DFT results

Formula	Symmetry	Functional	Result
ZnAt2O6	P21	DFT-r2SCAN	energy above hull (E_hull) 0.0 meV per atom; ρ_calc 7.58 g/cm³; formation energy per atom including spin-orbit coupling -0.531 eV atom⁻¹
Ca2Zn3Ga2	C2/m	DFT-r2SCAN	average atomic basin volume of calcium from Bader analysis 14.6 Å^3; average atomic basin volume of zinc from Bader analysis 20.2 Å^3; average atomic basin volume of gallium from Bader analysis 24.9 Å^3
Sc8PdAu2	C2/m	DFT-r2SCAN	shear modulus of elasticity 38.5 GPa; modulus of elasticity 99.7 GPa; Poisson ratio (ν) 0.30; ρ_calc 6.04 g/cm³; bulk modulus (K) 80.7 GPa; elastic anisotropy index Aᵁ 0.51
RhIn5	I4/mcm	DFT-r2SCAN	hyperbolic window width 0.00 eV; average interband ε₂ between 800 and 2500 nm 39